Computed values

InAlB2P4 [Pmm2], at 2.5 GPa | r2SCANh | calculated min. direct gap 1.156 eV
Al$_{2}$O$_{7}$Si$_{2}$ [C2/m] | r2SCAN-L | calculated min. direct gap 5.879 eV
phosphorus mononitride [P1] | r2SCANh | calculated min. direct gap 2.949 eV
Al$_{5}$C$_{3}$N [P6$_{3}$mc], ε$_{biax}$ = -1.5% in the (10-10) plane | HSE06 | calculated min. direct gap 2.312 eV